intermetallic V4WCr (P4/mmm, no. 123) / rVV10 / density of states within about 0.4 eV of the Fermi energy: 1.192 states/eV per atom
lutetium scandium boride (Lu3ScB8) (P6/mmm, no. 191) / OFR2 / density of states within about 0.4 eV of the Fermi energy: 0.279 states/eV per atom
AuCaBi (F-43m) / HSEsol / density of states within about 0.4 eV of the Fermi energy: 0.074 states/eV per atom
Ni3PdO4 (Fmmm) / GGA-PBEsol / density of states within about 0.4 eV of the Fermi energy: 0.461 states/eV per atom / isotropic shear modulus μ (Hill approximation): 50.92 GPa / Hill Young's modulus E_H: 141.0 GPa / highest zone-center phonon frequency of the computed cell: 648.5 cm-1 / E_mix (ref. PdO and NiO, both P42/mmc): 8.552 meV/atom / Poisson's ratio (Hill): 0.384
ZrMo2N3 (P-6m2), on the lattice of ZrNb2N3 / GAM / density of states within about 0.4 eV of the Fermi energy: 0.612 states/eV per atom
Ta2TiCo9 (P-3m1), -1.5% biaxial strain in the (0001) plane / HSE / density of states within about 0.4 eV of the Fermi energy: 0.261 states/eV per atom / energy difference ΔE with respect to the unstrained lattice: 10.15 meV/atom / ⟨σ_∥⟩ (tension positive): -9.773 GPa
intermetallic Ta2NbRh9 (P-3m1, no. 164) / GGA-PBEsol / density of states within about 0.4 eV of the Fermi energy: 0.589 states/eV per atom / isotropic shear modulus μ (Hill approximation): 171.1 GPa / Hill Young's modulus E_H: 429.1 GPa / C11: 542.7 GPa / C12: 178.2 GPa / C13: 152.1 GPa
Ti5S2Se6Te2 (P3m1, no. 156), -1% biaxial strain in the (0001) plane / vdW-DF3-opt2 / density of states within about 0.4 eV of the Fermi energy: 0.440 states/eV per atom / energy difference ΔE with respect to the unstrained lattice: 1.844 meV/atom / ⟨σ_∥⟩ (tension positive): -1.333 GPa
Ge2Sn4SiC (Amm2, no. 38) / r2SCAN+SOC / density of states within about 0.4 eV of the Fermi energy: 0.182 states/eV per atom
ordered Hf1.5Zr0.5In (P-3m1, no. 164) / revTPSS / density of states within about 0.4 eV of the Fermi energy: 0.985 states/eV per atom
Sc6N3S2O (C2/m, no. 12) / r2SCAN+rVV10 / density of states within about 0.4 eV of the Fermi energy: 0.292 states/eV per atom
tantalum molybdenum aluminum boride (TaMo2AlB8) (P6/mmm, no. 191) / MS2 / density of states within about 0.4 eV of the Fermi energy: 0.301 states/eV per atom